DFT results

compound, symmetry, system, functional, result
CrNi7, "Fm-3m, cubic", -, r2SCAN+rVV10, density of states within about 0.4 eV of the Fermi level 1.201 states/eV per atom; spin polarisation near the Fermi level -27.42 %; largest spin moment on one atom 2.704 μB
SrCuMnTe3, "P21/m, monoclinic", -, HISS, density of states within about 0.4 eV of the Fermi level 0.384 states/eV per atom; spin polarisation near the Fermi level 73.40 %; largest spin moment on one atom 4.572 μB
La6RhZn2, "P-62m, hexagonal", "neutral missing zinc atom, 27-atom cell", GGA-PBEsol, density of states within about 0.4 eV of the Fermi level 1.223 states/eV per atom
CuSn2Sb3, Cc, -, DFT-LDA, density of states within about 0.4 eV of the Fermi level 0.161 states/eV per atom
WMoRh2, Pmm2, "neutral Rh vacancy (site 2 of 2), 32-atom cell", TM, density of states within about 0.4 eV of the Fermi level 0.812 states/eV per atom
CaPd12, P6/mmm, "Ni substituting for Pd (10-fold site), 1 in 36", HSE06 hybrid DFT, density of states within about 0.4 eV of the Fermi level 0.588 states/eV per atom; spin polarisation near the Fermi level -44.93 %; largest spin moment on one atom 1.529 μB
Ta2Pt2Se5Te3, "P3m1, trigonal", "neutral selenium-on-tellurium antisite (site 2 of 3), 36-atom cell", optB86b-vdW, density of states within about 0.4 eV of the Fermi level 0.422 states/eV per atom
HfNi2Si3, C2/m, "neutral C interstitial, 48-atom cell", r2SCAN meta-GGA, density of states within about 0.4 eV of the Fermi level 0.322 states/eV per atom
MgZrAu6, C2/m, "neutral Au vacancy (next to 8 Au, 2 Mg and 2 Zr), 32-atom cell", AM05, density of states within about 0.4 eV of the Fermi level 0.397 states/eV per atom
Au2GaSn2, "Cmc21, orthorhombic", -, r2SCAN meta-GGA, density of states within about 0.4 eV of the Fermi level 0.262 states/eV per atom
CoNiCuAl, "F-43m, cubic", -, TM, density of states within about 0.4 eV of the Fermi level 0.896 states/eV per atom
Mg2Ti3AlS8, "R-3m, rhombohedral", "silver at the magnesium position, 1 in 4", vdW-DF-cx, density of states within about 0.4 eV of the Fermi level 0.546 states/eV per atom; spin polarisation near the Fermi level 50.40 %; net spin moment of the cell 4.444 μB; largest spin moment on one atom 0.680 μB